{"formula": "Nb₃HfC₄", "sg": "#221", "xc": "DFT (r2SCAN)", "shear modulus [GPa]": 213, "Young's modulus [GPa]": 514}
{"formula": "Mg₄CuO₅", "sg": "#139", "xc": "DFT (r2SCAN)", "shear modulus [GPa]": 115, "Young's modulus [GPa]": 283}
{"formula": "stannite Cu2ZnSiTe4", "sg": "I-42m", "case": "(001) surface", "xc": "DFT (r2SCAN)", "remark": "may be polar", "surface energy [J/m2]": 0.91}
{"formula": "LaAl3Ge3", "sg": "R-3", "xc": "r2SCAN, from the Fermi surface", "mean plasma frequency [eV]": 0.49}
{"formula": "Ba16Zr3Ti12MoO48", "sg": "Cm", "xc": "DFT (r2SCAN)", "energy of formation [eV/atom]": -3.39}
{"formula": "Heusler AlVCo₂", "case": "(331) slab", "xc": "DFT (r2SCAN)", "work function [eV]": 4.23}
{"formula": "SnHgCu₂Se₂S₂", "sg": "#5", "xc": "DFT (r2SCAN)", "energy of formation [eV/atom]": -0.36}
{"formula": "AlSe", "sg": "R-3m", "case": "(0001) surface", "xc": "r2SCAN+rVV10", "surface energy [J/m2]": 0.12}